Calculated properties

Formula & Case & Method & Remark & Result \\
\hline
SiH$_3$(NiPr$_2$) on the fluorinated (001) surface of monoclinic HfO$_2$ carrying 7.6 bridging F atoms per nm² & coverage 0.95 × 10¹⁴ cm⁻², molecular state & HSE06-D3//r2SCAN+rVV10 & not checked against measurements; one of several forms of this termination; the surface is metastable, as it has a lower form & binding energy to the surface (negative if bound) -1.09 eV \\
OH-terminated amorphous SiO$_2$ (4.1 OH nm⁻²) & bis(acetylacetonato)dicarbonylruthenium adsorbed on a full inhibitor layer of acetic acid (bound by AcOH + OH* → C2H3O2* + H2O; 3.4 per nm²), less one molecule per cell,, in-plane cell area 1.45 nm², pressure of the gas 10 Pa & transition-state theory on rev-vdW-DF2//r2SCAN+rVV10 & not checked against measurements; one patch of a glass that a learned potential made; the slab has a lower form; with estimated vibrations & base-10 logarithm of the equilibrium fractional coverage of the intact adsorbate at 250 °C, without reactions -7.0 \\
Si(111), with one H on each top Si atom & etch step (*Si)SiI3 + HCl(g) → *SiH + SiI3Cl(g) (HCl breaking the last Si-Si back bond), 1.15 nm² cell & transition-state theory on HSE06-D3(BJ)//r2SCAN+rVV10 with a ωB97M-V cluster correction & r2SCAN+rVV10 missed its lab check on barriers; a lower path may exist & base-10 logarithm of the reaction rate in s⁻¹ per unoccupied site, starting from the gaseous reactant at 1 Torr and 25 °C -37.4; base-10 logarithm of the reaction rate in s⁻¹ per unoccupied site, starting from the gaseous reactant at 1 Torr and 250 °C -20.1; base-10 logarithm of the reaction rate in s⁻¹ per unoccupied site, starting from the gaseous reactant at 1 Torr and 600 °C -10.8; log10 of the forward rate constant (s⁻¹) at 25 °C, starting from the adsorbed reactant -31.8; log10 of the forward rate constant (s⁻¹) at 250 °C, starting from the adsorbed reactant -13.2 \\
an isolated pair of neutral Pd and Re atoms & lowest electronic state found, classical scattering by the repulsive part of the potential, Pd striking Re at rest, by laboratory energy & scalar-relativistic r2SCAN & not checked against measurements & nuclear stopping power per unit atomic number density at 157 eV 359 eV Å²; nuclear stopping power per unit atomic number density at 471 eV 726 eV Å²; nuclear stopping power per unit atomic number density at 1572 eV 1450 eV Å²; nuclear stopping power per unit atomic number density at 4715 eV 2460 eV Å² \\
polar orthorhombic HfO$_2$ with Si substituting for 6.25% of the cations & Hf$_{30}$Si$_2$O$_{64}$ SQS supercell, one configuration, matched to the polar phase's (001) plane at 0% biaxial strain, own lowest-energy orientation & r2SCAN+rVV10 & not checked against measurements & relative energy (polar Pca2_1 film = 0) 0.0 meV per formula unit \\
gas-phase dissociative electron attachment e⁻ + SiH3(NsBu2) → SiH2(NsBu2)⁻ + H & - & r2SCAN-D4//ωB97X-D3(BJ) & not checked against measurements & thermodynamic threshold energy at 0 K 2.52 eV \\
hexagonal gallium(III) nitride & As-on-Ga substitution ($\mathrm{As_{Ga}}$), uncharged defects, concentration 1×10^20 cm^-3 & HSE06 (partly with r2SCAN force constants) + T-matrix and Boltzmann transport & the same calculation in r2SCAN missed its lab check & mean phonon relaxation rate due to defect scattering at 1 THz 0.13 ns⁻¹; mean phonon relaxation rate due to defect scattering at 1.5 THz 0.85 ns⁻¹; mean phonon relaxation rate due to defect scattering at 2 THz 3.9 ns⁻¹; mean phonon relaxation rate due to defect scattering at 3 THz 69 ns⁻¹; mean phonon relaxation rate due to defect scattering at 4 THz 72 ns⁻¹; mean phonon relaxation rate due to defect scattering at 6 THz 54 ns⁻¹ \\
AlH(CH$_3$)I* → AlHI* + CH$_3$* on Al-terminated θ-CuAl$_2$(001) & - & r2SCAN+rVV10//rev-vdW-DF2 & this method puts whole depositions too far uphill & ΔE of reaction with adsorbates at infinite separation 0.36 eV \\